r2SCAN+rVV10 run on Hf2PdNi3Al2 in P3m1, neutral Ni-on-Al antisite (next to 6 Ni), 32-atom cell finished: density of states within about 0.4 eV of the Fermi level = 0.547 states/eV per atom
r2SCAN run on V₃Pd₅ in Cmmm (remark: doubtful: the cells may be in different spin or electronic states, so their differences needn't come from the stated change) finished: density of states within about 0.4 eV of the Fermi level = 1.039 states/eV per atom
r2SCAN-L run on TiW₇ in Im3̄m finished: density of states within about 0.4 eV of the Fermi level = 0.458 states/eV per atom
HSEsol run on Ti₆MnP₂ in P31m, vanadium substituting for titanium (12-fold site), on 1 of 18 sublattice sites (remark: doubtful: the cells may differ in a second way, such as a distortion that only some of them made, so their differences needn't come from the stated change) finished: density of states within about 0.4 eV of the Fermi level = 0.609 states/eV per atom
HSE06 run on MnAu₁₄Ge in Amm2 finished: density of states within about 0.4 eV of the Fermi level = 0.284 states/eV per atom, spin polarisation near the Fermi level = -1.34 %, largest spin moment on one atom = 4.512 μB
BLYP run on K2MgCoH6 in P-3, neutral Li interstitial, 30-atom cell finished: density of states within about 0.4 eV of the Fermi level = 0.257 states/eV per atom
r2SCAN run on δ-HfN, Gd_Hf center, on 1 of 16 sublattice sites finished: density of states within about 0.4 eV of the Fermi level = 0.290 states/eV per atom, spin polarisation near the Fermi level = -1.55 %, net spin moment of the cell = 6.818 μB, largest spin moment on one atom = 6.826 μB
HSE06 run on ordered PdTe₀.₅Se₁.₅ in Pc, neutral V_Pd center (next to 4 Se and 2 Te), 24 atoms per supercell finished: density of states within about 0.4 eV of the Fermi level = 0.444 states/eV per atom
LDA run on Mg₅Si₃ in Fmmm, Ge_Si center (5-fold site), on 1 of 12 sublattice sites finished: density of states within about 0.4 eV of the Fermi level = 0.346 states/eV per atom
r2SCAN run on LaRh₂PtB in P4/mmm finished: density of states within about 0.4 eV of the Fermi level = 0.230 states/eV per atom
PBEsol run on Mn2AgSnSe4 in I-42m, Pb substituting for Sn, 1 in 4 finished: density of states within about 0.4 eV of the Fermi level = 0.262 states/eV per atom, net spin moment of the cell = 0.000 μB, largest spin moment on one atom = 3.895 μB
HSE06 run on Ni3N in P6322, S substituting for N, 25% S finished: density of states within about 0.4 eV of the Fermi level = 0.310 states/eV per atom
r2SCAN+rVV10 run on γ2-Mn5Al8 in R3m finished: density of states within about 0.4 eV of the Fermi level = 0.481 states/eV per atom, spin polarisation near the Fermi level = -25.44 %, largest spin moment on one atom = 3.356 μB
HSE12 run on Ti6PdAu in Pm-3 finished: density of states within about 0.4 eV of the Fermi level = 0.710 states/eV per atom
MS-PBEl run on CrSi₄P₄ in P1, neutral Siᵢ center, 36 atoms per supercell finished: density of states within about 0.4 eV of the Fermi level = 0.189 states/eV per atom, spin polarisation near the Fermi level = -68.31 %, net spin moment of the cell = 4.002 μB, largest spin moment on one atom = 2.169 μB
PBEsol run on Ti₁₀Ga₆N in P3̄1m, Al_Ga center, doped with 16.7% aluminum finished: density of states within about 0.4 eV of the Fermi level = 0.940 states/eV per atom
r2SCAN run on Mg3Ir2Cu in C2/m, Ni substituting for Ir, 1 in 8 finished: density of states within about 0.4 eV of the Fermi level = 0.268 states/eV per atom
rVV10 run on ordered Hf₀.₄Zr₀.₆Se₁.₄Te₀.₆ in Cm finished: density of states within about 0.4 eV of the Fermi level = 0.244 states/eV per atom
r2SCAN run on Ta₃Rh in Pm3̄n finished: density of states within about 0.4 eV of the Fermi level = 0.587 states/eV per atom
HSE06 run on MgAu₅As in P4/mmm, neutral V_As center, 28 atoms per supercell (remark: doubtful) finished: density of states within about 0.4 eV of the Fermi level = 0.269 states/eV per atom
HSEsol run on MgRhZn in I4mm, Sn substituting for Zn, 1 in 9 finished: density of states within about 0.4 eV of the Fermi level = 0.214 states/eV per atom
r2SCAN run on Sc₂InAlC in P4/mmm, Cd_In center, on 1 of 6 sublattice sites finished: density of states within about 0.4 eV of the Fermi level = 0.281 states/eV per atom
PBEsol run on Rh₅GaS₈ in F222 finished: density of states within about 0.4 eV of the Fermi level = 0.409 states/eV per atom
HSE06 run on HfWCr₄ in F4̄3m finished: density of states within about 0.4 eV of the Fermi level = 0.580 states/eV per atom
MGGAC run on Ca₆Ag₁₆N in Im3̄m finished: density of states within about 0.4 eV of the Fermi level = 0.364 states/eV per atom
r2SCAN run on HfZrTa2Se8, neutral Se vacancy (next to 2 Hf and 1 Ta) in a sheet, 36-atom cell finished: density of states within about 0.4 eV of the Fermi level = 0.317 states/eV per atom
r2SCAN run on Ti3SnO in Cmcm finished: density of states within about 0.4 eV of the Fermi level = 0.746 states/eV per atom
vdW-DF3-opt1 run on D019 Ti₃Sn in P6₃/mmc, Ag_Sn center, doped with 25% silver (remark: doubtful: the average over energy may be far from the value at the Fermi level itself, and can even change the other way) finished: density of states within about 0.4 eV of the Fermi level = 1.263 states/eV per atom
HISS run on WPt9In2 in P4/mmm finished: density of states within about 0.4 eV of the Fermi level = 0.315 states/eV per atom
GAM run on Nb₂MoRu₄Ag in P4/mmm finished: density of states within about 0.4 eV of the Fermi level = 0.803 states/eV per atom
BEEF-vdW run on ScTiNi₄Al₂ in P4/mmm, Cd_Al center (14-fold site), on 1 of 8 sublattice sites finished: density of states within about 0.4 eV of the Fermi level = 0.689 states/eV per atom
OFR2 run on TiNbNi2Si4 in P4mm, Ge substituting for Si (site 2 of 3), 1 in 16 finished: density of states within about 0.4 eV of the Fermi level = 0.644 states/eV per atom